First-principles data

gaseous NbF5(CO), name: carbonylpentafluoroniobium by binary-encounter-Bethe (BEB) theory on G0W0 levels//ωB97X-D3(BJ) (remark: not checked against measurements) -> 200 eV total electron ionisation (EI) cross-section 11.3 Å², 500 eV total electron ionisation (EI) cross-section 7.46 Å², 1000 eV total electron ionisation (EI) cross-section 4.76 Å²
gaseous NbF3Cl2, name: dichlorotrifluoroniobium by binary-encounter-Bethe (BEB) theory on G0W0 levels//ωB97X-D3(BJ) (remark: not checked against measurements) -> 200 eV total electron ionisation (EI) cross-section 11.4 Å², 500 eV total electron ionisation (EI) cross-section 7.11 Å², 1000 eV total electron ionisation (EI) cross-section 4.42 Å²